DFT results

| Compound | Functional | Remark | Band offset VBM(film) − VBM(substrate) [eV] | Band offset CBM(film) − CBM(substrate) [eV] |
|---|---|---|---|---|
| zinc-blende BeTe (110) deposited on cubic CuBr (110) | r²SCAN+rVV10 with HSE06 band edges | not checked against measurements | 0.67 | 0.87 |